DFT results

According to HSE06, the (11-20) facet of copper gallium ditelluride [#156] (film thickness 8.5 Å) (remark: doubtful: this k-mesh is coarse for a metal) has an E_vac − E_VBM of 5.16 eV.
At the HSE06 level, the (010) facet of O7 Sc2 Zr2 [#12] (film thickness 4.4 Å) shows an E_vac − E_VBM of 6.99 eV.
At the r2SCAN level, the (110) surface of K3CrH6 [Fm-3m] (8.9 Å film) shows an E_vac − E_VBM of 4.03 eV.
According to PBEsol, the (010) surface of Y2ScAlO6 [P21/c] (8.3 Å film) has an E_vac − E_VBM of 6.08 eV.
According to vdW-DF3-opt1, Cl_Br (next to 3 Na and 3 Sn) in a sheet of sodium tin tribromide (substituted fraction x = 1/12) has an E_vac − E_VBM of 6.56 eV.
At the rev-vdW-DF2 level, a nanosheet of H1 Nb1 S2 [#160] (number of layers: 3) (remark: doubtful) shows an E_vac − E_VBM of 6.29 eV.
At the HSE06 level, the (11-20) surface of Cd4HgS2Se3 [R3m] (4.2 Å film) shows an E_vac − E_VBM of 6.28 eV.
According to HSE12, the (100) facet of Bi2 Ca2 S1 Sr2 [#139] (film thickness 10.3 Å) has an E_vac − E_VBM of 3.52 eV.
At the HSE03 level, the (001) facet of cadmium metastannate [#62] (film thickness 11.0 Å) shows an E_vac − E_VBM of 7.42 eV.
At the r²SCAN+rVV10 level, the (010) surface of In2CrTeO8 [Cmmm] (6.9 Å film) shows an E_vac − E_VBM of 6.94 eV.
At the PBEsol level, the (11-20) facet of Li1 Lu1 S1 Te1 [#156] (film thickness 8.2 Å) shows an E_vac − E_VBM of 5.33 eV.
At the GAM level, the (001) surface of CsZnBr3 [C2/m] (5.8 Å film) shows an E_vac − E_VBM of 6.40 eV.
According to vdW-DF, the (100) facet of I5 K2 Mn1 [#107] (film thickness 12.5 Å) has an E_vac − E_VBM of 5.83 eV.
At the r2SCAN level, the (110) facet of Br1 I2 Na3 [#139] (film thickness 6.3 Å) shows an E_vac − E_VBM of 6.51 eV.
According to BLYP+D3, the (010) facet of H1 La2 Li1 O3 [#71] (film thickness 3.7 Å) has an E_vac − E_VBM of 4.32 eV.
At the HSE06 level, the (100) facet of Al5 As3 P2 [#5] (film thickness 13.3 Å) shows an E_vac − E_VBM of 5.33 eV.